Crystal; System; Theory; Remark; +2/0 CTL relative to the Si0.75Ge0.25 VBM [eV]; +1/0 CTL relative to the Si0.75Ge0.25 VBM [eV]
regular Si–Si bond carrying 2 additional F atoms, near the SiO2/Si-strained Si0.75Ge0.25(001) interface; 1.5 Å deep in Si0.75Ge0.25, measured from interface 1; TASK; "one site in one model; one charge is only metastable; includes a wider rearrangement of the stack; its depth differs with its charge; the same calculation in HSE06 missed its lab check"; -0.67; -1.10